First-principles data

Q: What does RPBE on rescaled r²SCAN geometries give for cleavage through a sheet of interstitial O in the (001) plane of MoSi2 in I4/mmm (C11b structure, 2.44 O per nm² or 1 per 4 primitive cells of the plane, neutral cell, cut between atomic planes 1.33 Å apart, with Si outermost on both sides) (remark: not checked against measurements)?
A: The change in the relaxed work of separation per O atom (its segregation energy from the crystal to the new surface, negative if it embrittles) is -4.02 eV, the relative change in the relaxed work of separation (from the pure crystal's) is -35.5 % and the relaxed work of separation (both faces together) is 2.80 J/m².